DFT results

| formula | symmetry | system | theory | result |
|---|---|---|---|---|
| SnPtS3Se | Cm | - | r2SCAN+D3(BJ) | lattice constant a 13.20 angstrom; length of lattice vector b 3.647 angstrom; length of lattice vector c 12.54 angstrom |
| Nb4SiBi2 | I4/mcm | (101) surface, 11.1 Å thick layer | DFT-PBEsol | density of states within about 0.2 eV of the Fermi energy 0.767 states/eV per atom |
| AgIr3Sc4 | R-3m | (11-20) surface, 11.4 Å thick layer | r2SCAN+SOC | vacuum work function 3.9 eV |
| Nb2Hf2CN3 | P2/m | neutral B_i, 32 atoms per supercell, pure elements as reference | PET-OMAD-S (machine-learned potential) | energy of formation 3.7 eV |
| Ba8AuIn2 | C2/m | (001) surface, 7.6 Å film | DFT (r2SCAN) | vacuum work function 2.5 eV |
| Zr2HfN3 | P-6m2 | neutral V_Hf, 48-atom supercell | DFT (r2SCAN) | average displacement of first-nearest-neighbor atoms away from the defect site 0.113 angstrom; largest atomic shift in the host crystal 0.116 angstrom |
| L21 SnCo2Mn | - | Bi_Mn, 1 of 8 replaced | DFT (LDA) | density of states within about 0.4 eV of the Fermi energy 0.485 states/eV per atom; spin polarisation in the vicinity of the Fermi level 23.98 %; total magnetization of the cell 38.3 μB; largest atomic spin magnetic moment 3.517 μB |
| RbIn4I5 | - | (100) film, about 11 Å thick ({310} on the underlying cubic axes), with Au for the outermost In | DFT (LDA) | conduction band minimum below the vacuum level 3.5 eV |
| AlGa5In2P8 | P3m1 | neutral V_Ga (site 4 of 5), 48-atom supercell | DFT (r2SCAN) | average displacement of first-nearest-neighbor atoms away from the defect site -0.060 angstrom; largest atomic shift in the host crystal 0.107 angstrom |
| Li2HCl | R-3m | (11-20) surface, 15.0 Å thick layer | DFT (r2SCAN) | conduction band minimum below the vacuum level 1.4 eV |
| Bi2KRbO4 | C2 | - | SevenNet-0 (machine-learned potential) | lowest zone-center optical phonon frequency (negative if imaginary) 51.66 cm-1 |
| VRb2F4 | I4/mmm | - | PBEsol+DMFT | highest long-lived on-site d-electron moment in the paramagnetic (PM) phase 2.982 μB; maximum short-time (τ = 0) d-shell moment 3.011 μB |
| La2SeF2Cl2 | R-3m | two-dimensional structure, layer count 2 | HSE06+D3 | calculated E_gap 3.8 eV |
| RuMo2Ti2 | I4/mmm | (110) surface, 6.5 Å thick layer | WC | calculated E_gap 0.0 eV |
| Au2Ca5 | C2/c | (001) surface, 7.6 Å thick layer | HSE12s | calculated E_gap 0.0 eV |
| AuCrSe4 | P2/m | - | r2SCAN+rVV10 | largest atomic spin magnetic moment 2.989 μB |